MoSi7C8 [I-4m2, no. 119], neutral antisite carbon on the silicon sublattice (site 2 of 2), relative to the pure elements, supercell of 32 atoms | PET-OMat-S (machine-learned potential) | formation energy 4.0 eV
CaCo4In6(0 0 1) slab [I-42m, no. 121], d_slab = 4.8 Å | hybrid DFT (HSE06) | net magnetization 0.6 Bohr magnetons per atom
Mo4S5Te3 [Pm], neutral Te-on-S antisite (site 5 of 5), 24-atom cell, from the pure elements | N12 (remark: doubtful: it includes the strain energy of another functional's geometry) | formation energy 0.6 eV
Ag2CrO2 [P-3m1], neutral Ag-on-Cr antisite, 35-atom cell | HISS | net μ_spin per cell 14.88 μ_B | largest atomic spin magnetic moment 2.505 μ_B